Crystal & Case & Theory & Remark & Result \\
\hline
otherwise Cl-covered Si(001)-2×1 & band of the Si-Se stretch of SeH bonded to Si (mixed with the motion of the slab's own bonds; one mode per cell) at the reacting site after the step H2Se(g) → SeH* + H* (at the two atoms of one dimer (bare Si and bare Si)), 2.4 nm² cell & GGA-PBEsol & the product may have lower forms & mean length of the stretching bonds 2.285 Å \\
α-cristobalite SiO2(101) with 4.9 single silanols per nm² & band of the antisymmetric Mo-Cl stretch of Cl bonded to Mo (the lower in wavenumber of 2 such; one mode per cell) at the reacting site before the step O-MoCl4* + NH3 → O-MoCl3(NH2)* + HCl (earlier: MoCl5 binds at O-H and loses Cl as HCl), 1.6 nm² cell & r²SCAN+rVV10 & - & mean length of the stretching bonds 2.293 Å; Cartesian force constant between the bond's two atoms (along the bond) 11.0 eV/Å² \\